First-principles data

| crystal | system | functional | remark | shift in electron barrier height (positive if the EWF increases) [eV] |
|---|---|---|---|---|
| Ti vacancy in a stack of amorphous HfO2 between TiN(001) electrodes | in the interfacial atomic layer of the electrode at interface 1, 5 N and 1 O nearest neighbours, areal density 8.6×10¹³ cm⁻² | DFT-PBEsol | one site in one model; only its sign was checked against measurements | 0.14 |
| interstitial N in a stack of monoclinic HfO2(001) between Ti3AlC(001) electrodes | in the electrode's outer plane at interface 1, 7.5×10¹³ per cm² | DFT-HSE06 | one site in one model; run without spin; only its sign was checked against measurements | -0.04 |
| interstitial O in a stack of orthorhombic Hf0.5Zr0.5O2 between TiN(111) electrodes | N = 6.3×10¹³ cm⁻², inside the electrode at 2.6 Å from interface 1 | LAK | one site in one model; only metastable here; the oxide holds a little charge at the Fermi level; only its sign was checked against measurements | -0.01 |
| O site occupied by F in a stack of amorphous ZrO2 between two TiN(001) contacts with an extra 5.2 O per nm² | 1.9 Å from the outermost atomic plane of the electrode at interface 1, coordinated by 1 Ti and 2 Zr, 8.6×10¹³ cm⁻² | DFT-HSE06 | one site in one model; only its sign was checked against measurements | -0.15 |
| oxygen interstitial in an amorphous Al2O3 capacitor stack with Mo(110) electrodes | 3.8 Å off the electrode's outermost plane at interface 1, located in a-Al2O3, 8.9×10¹³ per cm² | LAK | one site in one model; includes another atom's leaving its site; includes a wider rearrangement of the stack; another form of the defect shifts it differently; only its sign was checked against measurements | -0.08 |
| interstitial hydrogen in an amorphous HfO2 stack between TaN(001) electrodes | interface #1, 2.1 Å from the electrode's outermost atomic layer, 8.0×10¹³/cm² | DFT-PBEsol | one site in one model; another form of the defect shifts it differently; only its sign was checked against measurements | 0.11 |
| interstitial N in a stack of monoclinic HfO2(010) between W(110) electrodes with 5.6 more O per nm² | 1.7 Å from the electrode's outer plane at interface 1, 9.4×10¹³ per cm² | LAK | one site in one model; the defect moves or rebonds away from this site; only its sign was checked against measurements | 0.10 |